Q: What does DD-r2SCAN give for an antimony–tellurium defect pair (Sb_{Si}–Te_{Si}) in Si (silicon) (net spin 0 μB at charge +1 and 1 μB at charge 0) (remark: it has rearranged away from the named sites; depends on the cell's size; from an extrapolated curve; such barriers missed their lab check, and real ones can be far lower)?
A: The classical capture barrier from the configuration-coordinate curves (electron capture at charge +1) is 0.12 eV.